## GaN(10-10), with one F on each top Ga and one H on each top N, surface F atom (bonded to Ga, and to Hf of the adsorbate; 0.2 Å above the adsorbate-free surface's top heavy atom; one of 2 alike) beside reacted Hf(NMe2)4 (turned into C8H25HfN4 (with H from the slab, on F)), coverage 1.01 per nm²
r²SCAN+rVV10 results
remark: other products may be lower
length of the F–Ga bond: 1.84 Å
r(F_surf–Hf_ads): 2.24 Å